Computed values

InGaZnO$_{4}$ [#10], Os atom occupying a Ga lattice site (OsGa), Ga and Zn ordered in rows, charge +3, spin 1, about Cs symmetry, nucleus: In with 6 O at 2.14 to 2.39 Å, 3.72 Å from the atom with the most spin / HSE06 hybrid DFT (remark: the isotropic part lacks core polarization) / principal ¹¹⁵In hyperfine value (smallest in size) -2.80 MHz / principal ¹¹⁵In hyperfine value (middle in size) -7.97 MHz / principal ¹¹⁵In hyperfine value (largest in size) -8.32 MHz
bixbyite In$_{2}$O$_{3}$ [#206], Ni atom occupying an In lattice site (NiIn), charge -1, spin 1, on the In site with 6 O at a mean 2.18 Å, about S6 symmetry, nucleus: In with 6 O at 2.11 to 2.25 Å, 3.81 Å from the atom with the most spin, mean of 6 alike / HSE06 hybrid DFT (remark: the isotropic part lacks core polarization) / principal ¹¹⁵In hyperfine value (smallest in size) 4.76 MHz / principal ¹¹⁵In hyperfine value (middle in size) 5.23 MHz / principal ¹¹⁵In hyperfine value (largest in size) 6.78 MHz
zinc-blende InP [F-43m], vacancy of In, charge -1, spin 1, about C2v symmetry, nucleus: In with 4 P at 2.51 to 2.59 Å, 4.91 Å from the atom with the most spin, mean of 2 alike / HSE06 hybrid DFT (remark: a lower, rearranged state exists; the ground state is unsure; the isotropic part lacks core polarization) / principal ¹¹⁵In hyperfine value (smallest in size) -11.2 MHz / principal ¹¹⁵In hyperfine value (middle in size) -11.5 MHz / principal ¹¹⁵In hyperfine value (largest in size) -12.0 MHz
Si, substitutional B dopant adjacent to a substitutional In dopant (BSi–InSi), charge -1, spin 1/2, about C3v symmetry, nucleus: In with 1 B at 2.46 Å and 3 Si at 2.56 Å, part of the defect, 2.46 Å from the atom with the most spin / HSE06 hybrid DFT (remark: the isotropic part lacks core polarization) / principal ¹¹⁵In hyperfine value (smallest in size) -105 MHz / principal ¹¹⁵In hyperfine value (middle in size) -105 MHz / principal ¹¹⁵In hyperfine value (largest in size) 155 MHz